{"compound": "Ge4SSeTe2", "system": "isolated sheet", "method": "PET-MAD-S 1.6 (machine-learned potential)", "remark": "doubtful: it relaxed to a cell whose proportions differ from the given one's by over 8%", "formation energy from the elements [eV/atom]": -0.04}
{"compound": "In2Ga3Al2N7 (indium gallium aluminum nitride)", "space_group": "Cm", "method": "DFT-r2SCAN", "formation energy from the elements [eV/atom]": -0.71}
{"compound": "hexagonal dipalladium silicide", "method": "DFT-r2SCAN", "formation energy from the elements [eV/atom]": -0.69, "experiment": "formation enthalpy -240 kJ/mol, or -0.828 eV/atom (298 K)"}
{"compound": "Ga4SbP3", "space_group": "P63mc", "method": "PET-OMat-S (machine-learned potential)", "formation energy from the elements [eV/atom]": -0.31}
{"compound": "MgSc4AgZn2 intermetallic", "space_group": "R-3m", "method": "DFT (LDA)", "remark": "doubtful: it includes the strain energy of another functional's geometry", "formation energy from the elements [eV/atom]": -0.23}
{"compound": "HfPtS4", "space_group": "C2/m", "method": "HSE06+D3(BJ)", "remark": "doubtful: it includes the strain energy of another functional's geometry", "formation energy from the elements [eV/atom]": -1.15}
{"compound": "niobium hemicarbide", "space_group": "P-3m1", "method": "PET-OMat-S (machine-learned potential)", "formation energy from the elements [eV/atom]": -0.50, "experiment": "Nb2C (hexagonal): formation enthalpy -186.2 kJ/mol (298 K)"}
{"compound": "AsFMgO4Pb", "space_group": "C2/c", "method": "DFT-r2SCAN", "formation energy from the elements [eV/atom]": -2.17}
{"compound": "MgLaCuGa2", "space_group": "I-4m2", "method": "SG4", "remark": "doubtful: it includes the strain energy of another functional's geometry", "formation energy from the elements [eV/atom]": -0.42}
{"compound": "Bi4Ta2O11 (bismuth tantalum oxide)", "space_group": "P-1", "method": "MS1", "remark": "doubtful: it includes the strain energy of another functional's geometry", "formation energy from the elements [eV/atom]": -1.93}
{"compound": "Fe2PtPdNi2 intermetallic", "space_group": "P4/mmm", "method": "r²SCAN+rVV10", "formation energy from the elements [eV/atom]": -0.09}
{"compound": "In3GaSe4 (indium gallium selenide)", "space_group": "Pm", "method": "PBEsol+D3", "remark": "doubtful: it includes the strain energy of another functional's geometry", "formation energy from the elements [eV/atom]": -0.50}